Computed values

Task: estimate the PBE0 result for Cd3Hg3SSe5 (P3m1).
Answer: computed max. energy gap near E_F 1.223 eV and computed highest occupied to lowest unoccupied eigenvalue gap 1.223 eV

Task: estimate the DFT-PBE result for an Al-for-Ge substitution (AlGe) in scheelite-type hafnium germanate (Al doping level: 25%).
Answer: computed max. energy gap near E_F 4.073 eV and computed highest occupied to lowest unoccupied eigenvalue gap 0.000 eV

Q: What does DFT (LDA) give for a neutral Br interstitial in RbBr (P4/mmm) (under +1% of biaxial strain in the (001) plane, 32-atom cell)?
A: The computed max. energy gap near E_F is 2.126 eV and the computed highest occupied to lowest unoccupied eigenvalue gap is 0.145 eV.
In experiments on undoped RbBr (rocksalt, Fm-3m), the band gap is 7.4 eV.

Task: estimate the HSE06@PBE result for a Zn-for-Hg substitution (ZnHg) (site 2 of 2) in a sheet of Hg6Si2O7 (Zn doping level: 16.7%).
Answer: computed max. energy gap near E_F 3.089 eV and computed highest occupied to lowest unoccupied eigenvalue gap 3.089 eV

Task: estimate the HSE06@PBE result for a neutral Te-on-As antisite in a sheet of As2Te3 (30-atom cell).
Answer: computed max. energy gap near E_F 0.963 eV, computed highest occupied to lowest unoccupied eigenvalue gap 0.963 eV, net μ_spin per cell 1 μB and largest local spin magnetic moment μ_spin 0.203 μB

Task: estimate the HSE06@PBE result for a neutral Se vacancy in Pb5S3Se2 (C2/m) (30-atom cell).
Answer: computed max. energy gap near E_F 0.458 eV and computed highest occupied to lowest unoccupied eigenvalue gap 0.458 eV

Task: estimate the BLYP+D3 result for a neutral missing O atom (VO) (site 2 of 3) in SnSi3O8 (Immm) (periodic cell with 36 atoms).
Answer: computed max. energy gap near E_F 3.125 eV and computed highest occupied to lowest unoccupied eigenvalue gap 3.125 eV

Task: estimate the PBE0 result for InAl3O6 (R3).
Answer: computed max. energy gap near E_F 5.981 eV and computed highest occupied to lowest unoccupied eigenvalue gap 5.981 eV

Q: What does r2SCAN0 give for a neutral missing Zr atom (VZr) (site 1 of 2) in Zr3GeO8 (Cmmm) (periodic cell with 24 atoms)?
A: The computed max. energy gap near E_F is 2.676 eV, the computed highest occupied to lowest unoccupied eigenvalue gap is 2.556 eV, the net μ_spin per cell is 4 μB and the largest local spin magnetic moment μ_spin is 0.966 μB.

Task: estimate the HSE03 result for a neutral Sb antisite on the Bi site (SbBi) in a sheet of BiSbTe3 (periodic cell with 35 atoms).
Answer: computed max. energy gap near E_F 0.970 eV and computed highest occupied to lowest unoccupied eigenvalue gap 0.970 eV

Task: estimate the HSE06@PBE result for Ba2PbSnO6 (C2/m).
Answer: computed max. energy gap near E_F 1.112 eV and computed highest occupied to lowest unoccupied eigenvalue gap 0.933 eV

Task: estimate the PBEsol0 result for a N-for-O substitution (NO) (next to 3 Na and 1 Te) in Na2TeO (P31m) (N doping level: 11.1%) (remark: doubtful: the k-points may have missed a band edge, or a crossing of bands).
Answer: computed max. energy gap near E_F 2.320 eV and computed highest occupied to lowest unoccupied eigenvalue gap 2.320 eV